Calculated properties

At the GW (G0W0 from PBE) level, CuAgHgSiS4 (Pc) shows a calculated energy gap of 1.15 eV.